Simulation summary

formula  space group  functional  formation energy [eV per atom]
Eu2Pt2In  C2/c  r²SCAN  -1.00